First-principles data

formula, symmetry, theory, bulk modulus B0 [GPa]
BaMgOS, P63mc, PBEsol+U+D4, 60
Sr2HFCl2, P-4m2, optPBE-vdW, 46
ZrTiSi, P-62m, PET-MAD-S 1.6 (machine-learned potential), 116
SnHfSi2O8, Cmmm, GGA-PBEsol, 249
Nb-W compound NbW, Cmme, PET-OMAD-S (machine-learned potential), 210
Mo3GeSi2, P4/mmm, GGA-PBEsol, 218
magnesium cadmium zinc selenide (MgCd2Zn3Se6), P3m1, PET-MAD-S 1.6 (machine-learned potential), 53
scandium aluminum germanide (ScAlGe), P-62m, GGA-PBEsol, 92